Simulation summary

Within r²SCAN+rVV10, triclinic C10H10Cl6N2O2U in P-1 is found to have a distance to the next valence band of 0.14 eV.
Within r2SCAN, tetragonal Sr2TeF2 in I4/mmm is found to have a shear modulus of 26.7 GPa, a Young's modulus of 68.1 GPa, a Poisson ratio of 0.28, a density of 4.96 g/cm³, a hydrostatic bulk modulus of 50.5 GPa and a universal anisotropy index of 0.39.
Within r²SCAN+SOC, tetragonal RbAuH3 in I4/mmm is found to have a valence spin splitting of 0.00 meV, a valence spin splitting coefficient α of 0.00 eV Å, a conduction spin splitting of 0.00 meV and a conduction spin splitting coefficient α of 0.00 eV Å.
monoclinic K3Ag3Ta2Se8 in C2/c was studied in r²SCAN+rVV10, where its elastic constant (C46) equals 2.0 GPa.
Within r2SCAN, AcHgIO6 in P312 is found to have a field gradient Vzz (Ac) of -10.7 ×10²¹ V/m², a field gradient's asymmetry (Ac) of 0.00, a field gradient Vzz (I) of 0.31 ×10²¹ V/m², a field gradient's asymmetry (I) of 0.00, a quadrupole coupling size (I) of 5.24 MHz and a highest NQR line (I) of 1.57 MHz.
Within r2SCAN, tetragonal ZrTiSb in P4/nmm is found to have a quadrupole coupling size (Ti) of 8.50 MHz, a highest NQR line (Ti) of 1.82 MHz, a field gradient Vzz (Sb) of 0.39 ×10²¹ V/m², a field gradient's asymmetry (Sb) of 0.61, a quadrupole coupling size (Sb) of 5.10 MHz and a highest NQR line (Sb) of 1.44 MHz.
Within r²SCAN+rVV10, the 119Sn Mössbauer effect in monoclinic Ag4SnBr6 in Cm is found to have an isomer shift against CaSnO3 or SnO2 (Sn) of 4.03 mm/s, a quadrupole splitting (Sn) of -0.45 mm/s, a field gradient Vzz (Sn) of 5.39 ×10²¹ V/m² and a field gradient's asymmetry (Sn) of 0.25.
Within r²SCAN shifted to the HSE06 gap, SrNp2N4 in I41/amd is found to have a refractive index at 589 nm (across c) of 2.74 and a refractive index at 589 nm (along c) of 3.20.
Within r2SCAN, monoclinic La2IrZn2 in C2/m is found to have a volume of 24.5 Å³ per atom.
Within r2SCAN, rhombohedral Y3Cu2Zn7 in R-3m is found to have a wavelength (dip in reflectance) of 430 nm and a reflectance (dip in reflectance) of 31 %.
Within r²SCAN+rVV10, the 121Sb Mössbauer effect in orthorhombic VSbS3 in Pnma is found to have an isomer shift against InSb (Sb) of -5.49 mm/s, a quadrupole coupling (Sb) of 10.51 mm/s, a field gradient Vzz (Sb) of -24.0 ×10²¹ V/m² and a field gradient's asymmetry (Sb) of 0.26.
Within r²SCAN+rVV10 shifted to the HSE06 gap, orthorhombic Sr5In2P6 in Pbam is found to have a refractive index at long wavelengths of 2.92, an electronic permittivity of 8.55, a refractive index at 589 nm of 3.52, a birefringence at long wavelengths of 0.211, a birefringence at 589 nm of 0.574 and an onset of direct absorption at 1 per μm of 1.68 eV.
orthorhombic Ca3Ir in Pnma was studied in r2SCAN, where its plasma frequency equals 2.40 eV, its rms Fermi velocity equals 3.87 ×10⁵ m/s, its resistivity times mean free path equals 34.7 ×10⁻¹⁶ Ω m², its lowest plasma frequency equals 2.26 eV, its highest plasma frequency equals 2.56 eV and its resistivity times mean free path along best axis equals 31.0 ×10⁻¹⁶ Ω m².
olivine Mg2SiO4 was studied in r2SCAN, where its mean electron mass equals 0.43 electron masses.
Within r2SCAN, monoclinic Pd8InP2 in C2/m is found to have a nearest neighbours (Pd–P) of 2.32 Å and a nearest neighbours (Pd–In) of 2.70 Å.
Within r2SCAN, SrTiGe3 in P63/mmc is found to have an electrons per atom (filled shells, Ti 3d) of 2.9, a band centre from the Fermi level (filled shells, Ti 3d) of -1.23 eV, an electrons per atom (filled shells, Ge 4s) of 1.5, a band centre from the Fermi level (filled shells, Ge 4s) of -8.10 eV, an electrons per atom (filled shells, Ge 4p) of 3.1 and a band centre from the Fermi level (filled shells, Ge 4p) of -2.21 eV.
Within r²SCAN+U, rhombohedral LiMn2Cr3O8 in R3m is found to have an other spins edge below the valence band top of 0.28 eV and an other spins edge above the conduction band bottom of 0.93 eV.
Within r2SCAN, monoclinic CuGa2Al in P2_1/m is found to have an electrons per atom (filled shells, Cu 3d) of 9.7, a band centre from the Fermi level (filled shells, Cu 3d) of -4.15 eV, an electrons per atom (filled shells, Ga 4s) of 1.1, a band centre from the Fermi level (filled shells, Ga 4s) of -6.63 eV, an electrons per atom (filled shells, Ga 4p) of 2.3 and a band centre from the Fermi level (filled shells, Ga 4p) of -4.30 eV.
tetragonal FeCo5Ga4 in P4/mmm was studied in r2SCAN, where its mean interband ε2 from 800 to 2500 nm equals 23.
cubic YMgCo4 in F-43m was studied in r2SCAN, where its interband ε2 (0.5 eV) equals 57, its interband ε2 (0.75 eV) equals 58, its interband ε2 (1 eV) equals 53, its interband ε2 (1.25 eV) equals 40, its interband ε2 (1.5 eV) equals 31 and its interband ε2 (2 eV) equals 18.
tetragonal TaRh2Ir in P4/mmm was studied in r2SCAN, where its shear modulus equals 185 GPa, its Young's modulus equals 462 GPa, its Poisson ratio equals 0.25, its density equals 16.5 g/cm³, its hydrostatic bulk modulus equals 308 GPa and its universal anisotropy index equals 0.30.
Within r2SCAN, monoclinic Ag7In2Ga2 in C2/m is found to have a permittivity at 633 nm (ε1) of -23 and a permittivity at 633 nm (ε2) of 22.
triclinic Ta2V4W5 in P-1 was studied in r2SCAN, where its unscreened plasma energy of free electrons equals 5.47 eV, its least unscreened plasma energy over polarisations equals 5.20 eV, its lowest plasmon equals 23.83 eV, its plasmonic quality −ε1/ε2 at 633 nm equals 0.03, its sunlight absorbed by an opaque piece equals 36 % and its daylight through a 10 nm film equals 19 %.
Within r2SCAN, tetragonal TbCoSi in P4/nmm is found to have a mean spins with what they induce (Co) of 0.64 μB.
Within r2SCAN, rhombohedral MgS in R3m is found to have a gap slope with pressure of 85.7 meV/GPa, a calculated gap slope with log volume of -5.13 eV, a calculated least direct gap slope with log volume of -5.13 eV and a hydrostatic bulk modulus of 59.8 GPa. In the lab, MgS (Fm-3m) shows a bulk modulus of 78.9 GPa.
Within r²SCAN+rVV10, triclinic C28H16Cd2N4O8 in P-1 is found to have a calculated band gap of 2.81 eV.
Within r2SCAN, Sr2Co4GaSi3 in P4mm is found to have a nearest neighbours (Co–Si) of 2.21 Å, a nearest neighbours (Co–Ga) of 2.33 Å, a nearest neighbours (Sr–Ga) of 3.19 Å and a nearest neighbours (Sr–Si) of 3.21 Å.
triclinic PtCu4Ag in P-1 was studied in r2SCAN, where its nearest neighbours (Cu–Cu) equals 2.53 Å, its nearest neighbours (Pt–Cu) equals 2.57 Å and its nearest neighbours (Cu–Ag) equals 2.59 Å.
orthorhombic SrAuGe in Pmmm was studied in r2SCAN, where its colour CIELAB (L*) equals 76, its colour CIELAB (a*) equals -8, its colour CIELAB (b*) equals 12 and its colour CIELAB (C*) equals 14.
LaNi2GaP in P4/nmm was studied in r2SCAN, where its states at the Fermi level equals 0.57 per eV per atom.
cubic Rb2LiSbBr6 in Fm-3m was studied in r²SCAN+rVV10, where its mean Bader charge (Rb) equals 0.88 e, its mean Bader charge (Li) equals 0.91 e, its mean Bader charge (Sb) equals 1.47 e and its mean Bader charge (Br) equals -0.69 e.
orthorhombic La4Y3In4 in Immm was studied in r2SCAN, where its states at the Fermi level per eV per atom of its element (La 5d) equals 0.84, its states at the Fermi level per eV per atom of its element (La 4f) equals 0.094, its states at the Fermi level per eV per atom of its element (Y 4d) equals 0.92, its states at the Fermi level per eV per atom of its element (In 5s) equals 0.021 and its states at the Fermi level per eV per atom of its element (In 5p) equals 0.39.